{"formula": "tetragonal CuHg₂AlTe₄", "sg": "I4̄2m, #121", "xc": "HSE06", "calculated min. direct gap [eV]": 0.96, "crystal density [g/cc]": 6.65, "energy relative to competing phases [meV atom⁻¹]": 10}
{"formula": "triclinic NdAc₃Be₄O₁₀", "sg": "P1, #1", "xc": "HSE06", "remark": "4f levels left out", "calculated min. direct gap [eV]": 5.79, "calculated band gap in the presence of spin-orbit coupling [eV]": 5.70}
{"formula": "trigonal MgSi₇C₇", "sg": "P3m1, #156", "xc": "PBEsol", "calculated min. direct gap [eV]": 1.57}
{"formula": "CuAl3Sb2Te2", "sg": "P-4m2", "xc": "HSE06", "calculated min. direct gap [eV]": 1.62, "calculated band gap in the presence of spin-orbit coupling [eV]": 1.42}
{"formula": "tetragonal Be₃SiAs₂Te₂", "sg": "P4̄m2, #115", "xc": "HSE06", "calculated min. direct gap [eV]": 1.49}
{"formula": "LiSm3SiSe4S3", "sg": "P63", "xc": "HSE06", "remark": "4f levels left out", "calculated min. direct gap [eV]": 2.50}
{"formula": "hexagonal RaGe₄O₉", "sg": "P6̄c2, #188", "xc": "HSE06", "calculated min. direct gap [eV]": 4.90, "crystal density [g/cc]": 5.43, "energy relative to competing phases [meV atom⁻¹]": 11}
{"formula": "monoclinic Pb₃CrO₆", "sg": "P2₁, #4", "xc": "HSE06", "calculated min. direct gap [eV]": 2.66, "crystal density [g/cc]": 7.24}